DFT results

## Hg4STe3 (P3m1)
GGA-PBEsol results
bulk modulus: 44 GPa

## K3BrI2 (Imm2)
r²SCAN results
volume: 57.9 Å³/atom

## Nb2VNi (Ama2), uniaxial strain ∥ [010]: -1.6%
r²SCAN+SOC results
theoretical band gap: 0.00 eV

## CsICl6 (R-3)
GGA-PBEsol results
formation energy: -0.77 eV/atom

## NbNi2Al8 (Immm), +4.5% (100) biaxial strain, out-of-plane dimension fixed
LDA results
remark: doubtful: the average over energy may be far from the value at the Fermi level itself, and can even change the other way
density of states within about 0.4 eV of the Fermi level: 0.337 states/eV per atom

## PbH3F (Pnma)
rev-vdW-DF2 results
volume: 16.1 Å³/atom

## Bi2AlS4I (C2/m), +2% biaxial strain in the (001) plane, other dimensions held
HSE06 results
theoretical smallest direct gap: 2.125 eV
median energy of the optical transitions: 4.681 eV

## Hf2Ge (I4/mcm), -3% uniaxial strain along [110]
vdW-DF3-opt1 results
remark: doubtful
density of states within about 0.2 eV of the Fermi level: 0.408 states/eV per atom

## Cd2InVAs4 (I-4)
HSE06 results
formation energy: -0.12 eV/atom

## calcium gallium sulfide (I422)
r²SCAN results
formation energy: -1.28 eV/atom

## Sr4Pd2Au (R3m), R3m atomic arrangement with 50% mixed pairs
r²SCAN results
density of states within about 0.4 eV of the Fermi level: 0.516 states/eV per atom
energy relative to the R-3m order with 100% unlike pairs: -8.564 meV/atom

## Nb11Mo (Immm)
HSE06 results
theoretical band gap: 0.00 eV

## In5N3As2 (C2)
HSE06 results
volume: 19.7 Å³/atom

## Sc2FeIr (P4/mmm)
GGA-PBEsol results
density: 9.034 g/cm³
mean distance to the nearest neighbour: 2.722 Å
lattice constant a: 4.457 Å
lattice constant c: 3.127 Å
mean distance from the Sc site to its 8 nearest neighbours: 2.722 Å

## TaZnGa2 (P4/mmm)
GGA-PBEsol results
formation energy: -0.11 eV/atom

## C14H16Cu2N8S4 (P-1)
rVV10 results
net magnetic moment: 0.05 μB/atom

## ScSb2O4Cl (P4/mmm)
SevenNet-l3i5 (machine-learned potential) results
shear modulus (Hill average): 39.18 GPa
Young's modulus (Hill average): 102.6 GPa
elastic constant C11: 201.2 GPa
elastic constant C12: 125.5 GPa
elastic constant C13: 40.91 GPa
elastic constant C33: 94.72 GPa

## Ba5Ga5Ge (P-6m2)
PET-OMAD-S (machine-learned potential) results
shear modulus (Hill average): 18.10 GPa
Young's modulus (Hill average): 45.45 GPa
elastic constant C11: 53.82 GPa
elastic constant C12: 13.84 GPa
elastic constant C13: 18.39 GPa
elastic constant C33: 74.28 GPa

## NiPdIn2 (Pmmm), P4/mmm-type ordering
optB86b-vdW results
density of states within about 0.4 eV of the Fermi level: 0.441 states/eV per atom

## elemental nitrogen (C2/m), under 1 GPa pressure
PBEsol+D3(BJ) results
remark: doubtful
hole mass (harmonic mean over directions): 3.777 m_e

## lanthanum monobismuthide (Fm-3m)
r²SCAN results
volume: 36.9 Å³/atom

## TiNbO4 (I-4m2), +6.75% shear strain between [100] and [001]
GGA-PBEsol results
net magnetic moment: 0.09 μB/atom

## La3Ni2N6 (I4/mmm), under 1.5 GPa pressure
vdW-DF-C09 results
remark: doubtful: the average over energy may be far from the value at the Fermi level itself, and can even change the other way
density of states within about 0.4 eV of the Fermi level: 0.673 states/eV per atom

## FeGe2C6P6 (P-3), lattice fixed to that of FePb2C6P6
r²SCAN+rVV10 results
shear modulus (Hill average): 7.44 GPa
Young's modulus (Hill average): 8.94 GPa
elastic constant C11: 15.42 GPa
elastic constant C12: -6.98 GPa
elastic constant C13: -2.19 GPa